With LAK on r2SCAN geometries, we obtain for an O atom (bonded to 2 In and 1 Ga at 1.85 to 2.11 Å) in low-density a-InGaZnO4 model with ρ = 5.53 g·cm⁻³ (quenched, defect-free, sample ID 7) (remark: such values missed their lab check; a learned potential made the glass) a ¹⁷O QCC (C_Q) of 3.59 MHz.